| Crystal | Symmetry | System | Method | Ballistic conductance per unit area across the (001) plane [×10¹⁵ S/m²] | Ballistic conductance per unit area across the (100) plane [×10¹⁵ S/m²] | Ballistic conductance per unit area across the (010) plane [×10¹⁵ S/m²] | Ballistic conductance per unit area across the (110) plane [×10¹⁵ S/m²] | Ballistic conductance per unit area across the (101) plane [×10¹⁵ S/m²] | Ballistic conductance per unit area across the (011) plane [×10¹⁵ S/m²] |
|---|---|---|---|---|---|---|---|---|---|
| Y3Ru | Pnma | r2SCAN structure, axes c < a < b | DFT-PBEsol | 0.218 | 0.187 | 0.224 | 0.204 | 0.206 | 0.221 |